Computed values

BaSrHgSn (P4/nmm); DFT-HSE06; theoretical direct gap Eg^dir 0.64 eV
monoclinic In8Pb2Bi (C2/m); DFT-r2SCAN; magnetic moment 0.00 Bohr magnetons per atom
triclinic KPOF5 (P-1); r2SCAN+rVV10; mean atomic volume 12.9 Å³/atom
Lu5Y5Ni4Pt4Cu2Pb2Sb8 (I-4); DFT-r2SCAN; mass density 9.60 g/cm^3; cohesive energy 4.92 eV per atom
Fe8NiRh3 (P4/mmm), start: PBEsol; G0W0@PBEsol; PBEsol+G0W0 quasiparticle lifetime of electrons 2 eV above the Fermi level 2.4 fs; hot-electron inelastic scattering length at 2 eV by G0W0 starting from PBEsol 0.9 nm; G0W0/PBEsol hot-hole lifetime at 2 eV 3.4 fs; hole IMFP at 2 eV from PBEsol-based G0W0 0.5 nm; hot-electron inelastic scattering length at 5 eV by G0W0 starting from PBEsol 1.2 nm; λ_maj/λ_min for 2 eV electrons (G0W0/PBEsol) 30.3
Ga4GeO4 (I-4), (301) surface; DFT-r2SCAN; surface energy σ 0.61 J m⁻²
HgAsP (P4322); r2SCAN+rVV10; magnetic moment 0.00 Bohr magnetons per atom
In2(PO4)F (Pna21); DFT-HSE06; formation energy -2.03 eV per atom
tetragonal Y2Au2In (P4/mbm); DFT-r2SCAN; mass density 9.74 g/cm^3; energy relative to competing phases -9 meV atom⁻¹; cohesive energy 4.41 eV per atom; DOS at EF 0.63 per eV per atom
pyrite-type zinc disulfide; DFT-HSE06; static dielectric constant 15.7
MgW2O6 (P42/mnm), temperature: 300; Boltzmann equation in r2SCAN; r2SCAN direction-averaged lattice thermal conductivity κL at 300 K 9.4 W/(m K); smallest principal value of the lattice thermal conductivity tensor at 300 K from the Boltzmann transport equation with r²SCAN 8.45 W/(m K); ratio of maximum to minimum directional lattice thermal conductivity at 300 K from the Boltzmann transport equation with the r2SCAN functional 1.17; ⟨Γ/ω⟩ (phonon BTE, r2SCAN, 300 K) 2.16 %; wave-like tunneling fraction of the lattice thermal conductivity at 300 K from the Boltzmann transport equation with r2SCAN 4.17 %
monoclinic KTlMoO4 (C2/m), (11-1) surface; r2SCAN+rVV10; surface energy σ 0.33 J m⁻²
Rh2WO6 (P42/mnm), temperature: 300; Boltzmann equation in PET-MAD, on a structure that the potential relaxed and DFT didn't; direction-averaged lattice thermal conductivity at 300 K from the phonon BTE with a machine-learning interatomic potential 21.81 W/(m K); largest principal value of the lattice thermal conductivity tensor at 300 K (machine learning interatomic potential, phonon BTE) 23.58 W/(m K); lattice contribution to the thermal conductivity at 300 K, minimized over direction (Boltzmann equation, ML interatomic potential) 18.27 W/(m K); anisotropy factor κ_lat(max)/κ_lat(min) at T = 300 K from the BTE with MLIP force constants 1.29; κL,avg (300 K, isotopically pure, BTE, MLIP) 21.96 W/(m K); mode-averaged relative phonon linewidth ⟨Γ/ω⟩ (MLFF + BTE, 300 K) 0.92 %
triclinic CuGaSi2AsP3 (P1); r2SCANh; magnetic moment 0.00 Bohr magnetons per atom
BN (F-43m), temperature: 300, grain: 20; Boltzmann equation in r2SCAN; average κL at 300 K (BTE, r2SCAN) 849.69 W/(m K); smallest principal value of the lattice thermal conductivity tensor at 300 K from the Boltzmann transport equation with r²SCAN 849.69 W/(m K); ratio of maximum to minimum directional lattice thermal conductivity at 300 K from the Boltzmann transport equation with the r2SCAN functional 1.00; ⟨Γ/ω⟩ (phonon BTE, r2SCAN, 300 K) 0.00 %; wave-like tunneling fraction of the lattice thermal conductivity at 300 K from the Boltzmann transport equation with r2SCAN 0.00 %; average lattice thermal conductivity at 300 K for a grain size of 20 nm (r2SCAN) 68.3 W/(m K) [measured: thermal conductivity = 7.4 W/(cm K) (zincblende)]
triclinic NH4K3Na3Tl3Be4InAlF22 (P1); r2SCAN+rVV10; mean atomic volume 12.9 Å³/atom